r2SCAN+rVV10 gives rhombohedral Hf<sub>3</sub>Y<sub>5</sub>N<sub>8</sub> (R-3m) a volume of 13.2 Å^3/atom.
r2SCAN+rVV10 predicts that trigonal SnSiTe<sub>3</sub> (P-31m) has a mass per unit volume of 5.59 g/cm^3, a decomposition energy (negative if stable) of -25 meV atom⁻¹, a cohesive energy of 3.35 eV/atom and a density of states at the Fermi energy of 0.40 per eV per atom.
HSE06 predicts that triclinic SnCsSe<sub>3</sub> (P-1) has a calculated VBM–CBM gap of 1.89 eV.
r2SCAN predicts that the (201) surface of Ti2Rh5Al (Pbam) has a work function φ of 4.71 eV.
r2SCAN+rVV10 predicts that orthorhombic ZnZr<sub>3</sub>N (Cmcm) has a calculated VBM–CBM gap of 0.00 eV.
r2SCAN+rVV10 gives monoclinic YSb<sub>3</sub>Te<sub>6</sub> (P2<sub>1</sub>/m) a mass per unit volume of 6.05 g/cm^3, a decomposition energy (negative if stable) of 32 meV atom⁻¹ and a cohesive energy of 3.24 eV/atom.
HSE06 gives rhombohedral LuRbO<sub>2</sub> (R-3m) a calculated VBM–CBM gap of 5.03 eV.
r2SCAN predicts that the (10-11) surface of CrAs (P63/mmc) has a work function φ of 4.32 eV.
r2SCAN predicts that hexagonal Ru<sub>3</sub>Hf<sub>3</sub>SiAs<sub>2</sub> (P-62m) has a bulk modulus K of 213 GPa.
r2SCAN gives rhombohedral GaAg<sub>12</sub>Mg<sub>7</sub> (R3m) a magnetic moment per atom of 0.00 μB per atom.
evGW0 predicts that orthorhombic ZrSrO<sub>3</sub> (Pnma) has a calculated VBM–CBM gap of 6.17 eV.
HSE06 gives triclinic V<sub>16</sub>InMg<sub>3</sub>O<sub>36</sub> (P1) a mass per unit volume of 3.99 g/cm^3 and a decomposition energy (negative if stable) of 51 meV atom⁻¹.
r2SCAN+rVV10 predicts that triclinic Cd<sub>36</sub>BSe<sub>24</sub>S<sub>12</sub> (P1) (without spin polarization) has a volume of 27.0 Å^3/atom.
r2SCAN predicts that the (111) surface plane of orthorhombic BePu<sub>2</sub>Si<sub>3</sub> (Fmmm) (remark: on (111), next to Be, Pu and Si) has a r2SCAN dissociative adsorption energy of H<sub>2</sub> (adjacent fragments) of -0.91 eV.
r2SCAN gives LaMgTl (P-62m) a bulk modulus K of 51 GPa.
the study of doping limits (r2SCAN, against HSE06's band edges) gives monoclinic AuAgO<sub>2</sub> (P2<sub>1</sub>/c) an n-type dopability limit below the conduction-band minimum (CBM) of 0.02 eV and a Fermi-level limit for hole doping, measured upward from the top of the valence band of -0.07 eV.
HSE06 gives rhombohedral CaSbO<sub>3</sub> (R3) a calculated VBM–CBM gap of 3.45 eV.
r2SCAN, with faces that a learned potential relaxed and DFT didn't predicts that MgO2 (Pa-3) (face: (1 1 1)) has an E<sub>f</sub> (5 nm NP, from slabs relaxed by MLIP, not DFT) of -1.795 eV/atom.
r2SCAN gives the (11-22) surface plane of hexagonal La<sub>5</sub>Sb<sub>3</sub> (P6<sub>3</sub>/mcm) a specific surface energy of 0.78 J/m2.
r2SCAN+rVV10 predicts that Y2GaSi (P21/m) has a mass per unit volume of 5.06 g/cm^3, a decomposition energy (negative if stable) of -16 meV atom⁻¹, a cohesive energy of 5.01 eV/atom and a density of states at the Fermi energy of 0.36 per eV per atom.
r2SCAN predicts that trigonal AlSr<sub>2</sub>Ge<sub>3</sub> (P3m1) has a bulk modulus K of 49 GPa.
r2SCAN gives a neutral Bi vacancy in BaAu3Bi3 (P63/m) (Bi-rich) an energy of formation of 0.93 eV.
r2SCAN+rVV10 predicts that tetragonal BiZrSc (I4/mmm) has a magnetic moment per atom of 0.00 μB per atom.
In the lab, ScSb (Fm-3m) shows a cohesive energy of 774 kJ/mol (heats of formation). r2SCAN predicts that rock salt ScSb has a mass per unit volume of 5.44 g/cm^3, a decomposition energy (negative if stable) of -209 meV atom⁻¹, a cohesive energy of 4.41 eV/atom and a density of states at the Fermi energy of 0.14 per eV per atom.
HSE06 predicts that trigonal Ti<sub>9</sub>O<sub>2</sub>N<sub>4</sub> (P-3c1) has a calculated VBM–CBM gap of 0.00 eV.
r2SCAN gives the (10-11) surface plane of rhombohedral Co<sub>3</sub>MnZrSc (R3m) a specific surface energy of 2.20 J/m2.
HSEsol gives tetragonal SnBe<sub>7</sub>Mg<sub>8</sub>Te<sub>16</sub> (I-4) a volume of 28.2 Å^3/atom.
r2SCAN gives a dilute Mo solute in HfZr2N3 (P-3m1) an enthalpy of dissolution per Mo atom of 0.24 eV, a solution energy of Mo at the solubility limit of 0.27 eV and a V(cell with one Mo solute) − V(pristine cell) of -2.5 Å³.
r2SCAN+rVV10 gives Gd6WO12 (R-3) a maximum on-site magnetic moment of 6.82 μ_B, a μ<sub>0M</sub> of 0.00 T and an E(lowest non-FM order) − E(FM) of -5 meV per magnetic atom.
r2SCAN gives La3Ni2Si2N3 (I4/mmm) a ΔH<sub>f</sub> of -1.27 eV/atom.
r2SCAN predicts that tetragonal CuPd<sub>3</sub>Sc<sub>4</sub> (P4/mmm) has a shear modulus of elasticity of 44 GPa and a tensile modulus of 117 GPa.
HSE06 predicts that monoclinic Fe<sub>8</sub>BeLi<sub>16</sub>B<sub>7</sub>O<sub>32</sub> (C2) has a ΔH<sub>f</sub> of -2.14 eV/atom.